{"formula": "reaction Ru(cod)(CO)2* → Ru(cod)(CO)* + CO* on Ru(0001)", "case": "cod: 1,5-cyclooctadiene", "xc": "harmonic transition-state theory on rev-vdW-DF2", "remark": "this method missed its lab check on barriers", "log10 of the forward rate constant in s⁻¹ (200 °C)": 9.0, "log10 of the forward rate constant in s⁻¹ (300 °C)": 9.9, "log10 of the forward rate constant in s⁻¹ (400 °C)": 10.6, "log10 of the backward rate constant in s⁻¹ (300 °C, per site at unit coverages)": 7.9}
{"formula": "dissociation step *CH3OH → *CH3 + *OH on the (111) facet of Mo", "xc": "harmonic transition-state theory on optB88-vdW//rev-vdW-DF2", "remark": "the same calculation in rev-vdW-DF2 missed its lab check on barriers", "log10 of the forward rate constant in s⁻¹ (200 °C)": 2.9, "log10 of the forward rate constant in s⁻¹ (300 °C)": 4.5, "log10 of the forward rate constant in s⁻¹ (400 °C)": 5.6, "log10 of the backward rate constant in s⁻¹ (300 °C, per site at unit coverages)": -9.4, "log10 of the reaction probability per collision from the gas (300 °C)": -3.7}